DFT results

Formula  Method  Remark  Energy of reaction with all species adsorbed separately [eV]
breakdown of Ru(PF<sub>2</sub>)<sub>2</sub> already adsorbed on ruthenium (0001) into Ru(PF<sub>2</sub>)* and PF<sub>2</sub>*  rev-vdW-DF2  this method puts whole depositions too far uphill  0.17